{"compound": "Ba2PtInO6", "space_group": "No. 166", "method": "r2SCAN meta-GGA", "remark": "has imaginary modes", "most negative vibrational frequency of the lattice [1/cm]": -126}
{"compound": "KY(SeO4)2", "space_group": "C2/m", "method": "r2SCAN meta-GGA", "remark": "has imaginary modes", "most negative vibrational frequency of the lattice [1/cm]": -29, "highest phonon frequency ω_max [1/cm]": 980, "highest Γ-point LO phonon wavenumber [1/cm]": 979}
{"compound": "BaSnRuO6", "space_group": "No. 163", "method": "r2SCAN meta-GGA", "remark": "has imaginary modes", "most negative vibrational frequency of the lattice [1/cm]": -64, "highest phonon frequency ω_max [1/cm]": 702}
{"compound": "Pb7Cl2F12", "space_group": "No. 174", "method": "r2SCAN meta-GGA", "remark": "has imaginary modes", "most negative vibrational frequency of the lattice [1/cm]": -41, "highest phonon frequency ω_max [1/cm]": 361}
{"compound": "CuMn2F9", "space_group": "No. 164", "method": "r²SCAN+U", "remark": "has imaginary modes", "most negative vibrational frequency of the lattice [1/cm]": -100}
{"compound": "BaSr2ZnO4", "space_group": "No. 63", "method": "r2SCAN meta-GGA", "remark": "has imaginary modes", "most negative vibrational frequency of the lattice [1/cm]": -69, "highest phonon frequency ω_max [1/cm]": 597, "highest Γ-point LO phonon wavenumber [1/cm]": 597}
{"compound": "cubic perovskite AgNiF3", "space_group": "Pm-3m", "method": "r²SCAN+U", "remark": "has imaginary modes", "most negative vibrational frequency of the lattice [1/cm]": -130, "highest phonon frequency ω_max [1/cm]": 580, "highest Γ-point LO phonon wavenumber [1/cm]": 560}
{"compound": "YWO4", "space_group": "No. 65", "method": "r²SCAN+U", "remark": "has imaginary modes", "most negative vibrational frequency of the lattice [1/cm]": -46, "highest phonon frequency ω_max [1/cm]": 857}